Calculated properties

crystal  symmetry  system  method  remark  surface energy [J/m²]
triclinic Cu2InAlSe3S  P1  (01-1) face  r2SCAN  -  0.45
orthorhombic Y2CdPb3  Cmmm  (130) face  r2SCAN  -  0.76
Mg3Au2Zn  P-3m1  (10-12) surface  r2SCAN  -  0.90
LiGe2N3  Cmc21  (010) surface  r2SCAN+rVV10  -  1.83
orthorhombic CaLaZn10  Pmmm  (011) face  r2SCAN  -  1.08
monoclinic CaPd3Si2  C2/m  (201) face  r2SCAN  -  1.33
orthorhombic LiHf2N3  Cmcm  (010) face  r2SCAN  -  1.42
cubic AlTi4Se8  F-43m  (210) face  r2SCAN  -  0.39
rhombohedral NdBiAl2O6  R3  (01-12) face  r2SCAN+rVV10  may be polar  1.68
orthorhombic ZrMoAl  Amm2  (302) face  r2SCAN  -  2.20
monoclinic LaMoO4  C2/c  (021) face  r2SCAN  -  0.85
Ho2Pt8B  Amm2  (140) surface  r2SCAN  -  1.58
ZnAuGaSe3  Cm  (110) surface  r2SCAN+rVV10  perhaps lowered by a distortion  0.39
monoclinic manganese metasilicate  C2/c  (110) face  r2SCAN+U  -  0.84
monoclinic KC2O2N5  P2_1/c  (11-1) face  r2SCAN  perhaps lowered by a distortion  0.11
tetragonal Tb2Mg  I4/mmm  (110) face  r2SCAN  -  0.97
YPS  Pnma  (001) surface  r2SCAN+rVV10  -  0.69
Ni4Ge3Si  P21/m  (102) surface, no spin  r2SCAN  -  1.62
Er3ScS6  P21/m  (10-3) surface  r2SCAN+rVV10  -  0.93
orthorhombic Y4CN  Imma  (110) face  r2SCAN  -  0.97
tetragonal Mg2PdIn2  I4/mmm  (001) face  r2SCAN  -  0.42
hexagonal Sr2Rh12Bi7  P-6  (11-20) face  r2SCAN  -  1.01
orthorhombic Ti8ON3  Cmmm  (101) face  r2SCAN  -  2.31
cubic Rb2GeF6  Fm-3m  (111) surface  r2SCAN  -  0.13
orthorhombic YSc2Te  Cmcm  (112) face  r2SCAN+rVV10  -  1.10
tetragonal Mg2TeSe  P-4m2  (100) face  r2SCAN  -  0.43
hexagonal Zn2Zr3O8  P6_3mc  (10-10) face  r2SCAN  -  1.17
monoclinic Mn6AlSi  C2/m  (31-2) face  r2SCAN  -  1.67
Bi3Sb  R3m  (10-14) surface  r2SCAN+rVV10  -  0.43
orthorhombic HfMoO4  Cmmm  (130) face  r2SCAN  -  1.29
tetragonal RuBe4  I4/m  (110) face  r2SCAN  -  1.70
HfBe2  P6/mmm  (10-11) surface  r2SCAN  -  2.10